Computed values

crystal & symmetry & case & method & remark & result \\
\hline
zinc-blende indium monophosphide & F-43m & O at the P position adjacent to O at the P position & hybrid DFT (HSE06) & - & transition level above valence band (+2/0) 0.69 eV; transition level below conduction band (+2/0) 0.66 eV \\
In2Se3 & Imm2 & Cr on In's site & hybrid DFT (HSE06) & - & transition level above valence band (0/-1) 0.60 eV; transition level below conduction band (0/-1) 0.54 eV \\
Au$_2$O$_{11}$Se$_4$ & C2/c & N at the O position, Wyckoff site 8f, x = 0.1, y = 0.01, z = 0.5 & r2SCAN with HSE06 band edges & - & transition level above valence band (+3/+2) 0.55 eV; transition level below conduction band (+3/+2) 2.43 eV; transition level above valence band (+2/0) 0.83 eV; transition level below conduction band (+2/0) 2.15 eV; transition level above valence band (0/-1) 2.28 eV; transition level below conduction band (0/-1) 0.70 eV \\
orthorhombic-I hafnium dioxide & - & H interstitial defect & r2SCAN with HSE06 band edges & - & transition level above valence band (+1/-1) 4.18 eV; transition level below conduction band (+1/-1) 1.79 eV \\
Cd3Se2S & Cc & interstitial S & r2SCAN+rVV10 with HSE06 band edges & - & transition level above valence band (+1/0) 0.40 eV; transition level below conduction band (+1/0) 1.29 eV \\
BaO$_9$TeW$_2$ & P2$_1$ & H interstitial defect & r2SCAN with HSE06 band edges & - & transition level above valence band (+1/0) 3.40 eV; transition level below conduction band (+1/0) 1.21 eV; transition level above valence band (0/-1) 3.72 eV; transition level below conduction band (0/-1) 0.89 eV \\
brownmillerite-type C2A & - & N at the O position, Wyckoff position 8c at (0.14, 0.06, 0.48) & hybrid DFT (HSE06) & - & transition level above valence band (+2/0) 0.96 eV; transition level below conduction band (+2/0) 4.40 eV; transition level above valence band (0/-1) 1.98 eV; transition level below conduction band (0/-1) 3.38 eV \\
MgZnTe2 & I-42d & interstitial H & DD-RSH-CAM & - & transition level above valence band (+1/-1) 1.50 eV; transition level below conduction band (+1/-1) 1.85 eV \\
PbAs2O6 & P-31m & N on O's site & hybrid DFT (HSE06) & - & transition level above valence band (+1/0) 0.12 eV; transition level below conduction band (+1/0) 3.74 eV; transition level above valence band (0/-1) 1.15 eV; transition level below conduction band (0/-1) 2.71 eV \\
Bi2GeO5 & Cmc21 & Pb on Bi's site & hybrid DFT (HSE06) & - & transition level above valence band (+1/-1) 1.15 eV; transition level below conduction band (+1/-1) 2.65 eV \\
CuPt-ordered In2AsP & R3m & P on In's site, site 3a at 0 0 0 & r2SCAN+rVV10 with HSE06 band edges & - & transition level above valence band (+2/+1) 0.73 eV; transition level below conduction band (+2/+1) 0.10 eV; transition level above valence band (+1/0) 0.79 eV; transition level below conduction band (+1/0) 0.04 eV \\
AlGaSb$_2$ & I-42d & Ga monovacancy & r2SCAN+rVV10 with HSE06 band edges & further charges may be stable & transition level above valence band (+1/-1) 0.08 eV; transition level below conduction band (+1/-1) 1.33 eV; transition level above valence band (-1/-2) 0.41 eV; transition level below conduction band (-1/-2) 1.01 eV; transition level above valence band (-2/-3) 0.70 eV; transition level below conduction band (-2/-3) 0.71 eV \\